DFT-LDA gives Ag1 Au2 Nb1 [P4/mmm, #123] a D(E) averaged from about 0.2 eV below to about 0.2 eV above EF of 0.599 states/eV per atom and a Fermi velocity averaged over the Fermi surface of 5.531 10⁵ m/s.